Calculated properties

r2SCAN predicts that L21 InMnPd₂(110) surface has a surface energy per unit area of 1.2 J/m^2. r2SCAN predicts that AlMn₃Th₂(202̄5) surface (R3̄m) has a surface energy per unit area of 1.5 J/m^2. r2SCAN predicts that the (111) surface of half-Heusler TiNiSn (F-43m) (no spin) has a surface energy per unit area of 1.9 J/m^2. r2SCAN gives Ta₅B₂As(001) surface (I4/mcm) a surface energy per unit area of 2.3 J/m^2. r2SCAN predicts that the (210) surface of Y2Zr2O7 (P-1) has a surface energy per unit area of 1.1 J/m^2. r2SCAN+rVV10 predicts that the (211) surface of HfOSe (P213) has a surface energy per unit area of 1.2 J/m^2. r2SCAN predicts that the (110) surface of Mn18Be8AlSi27 (P4mm) (no spin) has a surface energy per unit area of 2.0 J/m^2. r2SCAN predicts that Ga₈Co₃Mn(310) surface (P4/mmm) has a surface energy per unit area of 1.4 J/m^2.